Calculated properties

With r2SCAN+SOC, we obtain for monoclinic Nb2Ti2C3(001) surface (C2/m) (10.5 Å thick) (remark: doubtful: it includes the strain energy of another functional's geometry) a surface energy of 2.57 J/m2.
Calculations on hexagonal Zn4Sc3Si2(10-10) surface (P-62m) (11.1 Å thick) with SOGGA (remark: doubtful: it includes the strain energy of another functional's geometry) yield a surface energy of 1.84 J/m2.